DFT results

1. 4H-SiC (P63mc), Nb on C's site, 4H polytype, quasi-cubic (k) C site, charge +1, Nb relaxed off the site, no free-carrier scattering, 1e20 defects/cm³: r2SCAN + T-matrix and Boltzmann transport (remark: this method missed its lab check on dopants that give free carriers; the defect's scattering is probably a little low) lattice thermal conductivity at 300 K (perpendicular to c) 136 W/(m K), lattice thermal conductivity at 300 K (along c) 125 W/(m K)
2. wurtzite aluminium nitride (P6₃mc), Ce_Al, charge +1, no free-carrier scattering, 1e20 defects/cm³, averaged over directions: r2SCAN + T-matrix and Boltzmann transport (remark: this method missed its lab check on dopants that give free carriers) lattice thermal conductivity at 300 K (with only the defect's mass change) 132 W/(m K)
3. cubic diamond (carbon), Hᵢ, charge -1, no free-carrier scattering, 1e20 defects/cm³: r2SCAN + T-matrix and Boltzmann transport (remark: this method missed its lab check on dopants that give free carriers) lattice thermal conductivity at 300 K (with only the defect's force-constant change, as if it had no mass) 1080 W/(m K)
4. beta-gallium sesquioxide, C_O, threefold (two tetrahedral Ga neighbors) O site, charge +4, C relaxed off the site, like an interstitial beside a vacancy, no free-carrier scattering, 1e20 defects/cm³, averaged over directions: PBEsol (partly with r2SCAN force constants) + T-matrix and Boltzmann transport (remark: the same calculation in r2SCAN missed its lab check on dopants that give free carriers; the defect's scattering is probably a little low; rough, as an atom is too loosely held to be harmonic) lattice thermal conductivity at 300 K (free paths limited by boundaries to 20 nm) 3.78 W/(m K), lattice thermal conductivity at 300 K (free paths limited by boundaries to 100 nm) 4.92 W/(m K), lattice thermal conductivity at 300 K (free paths limited by boundaries to 1000 nm) 6.48 W/(m K)